First-principles data

Y₂InGa₉N₁₂ (space group P1); DFT-PBE; E_mix (ref. InGa₃N₄ and YGa₃N₄, both Pm) -0.835 meV per atom
YIn₂Ga₉N₁₂ (space group P1); DFT-r2SCAN; E_mix (ref. InGa₃N₄ and YGa₃N₄, both Pm) 0.710 meV per atom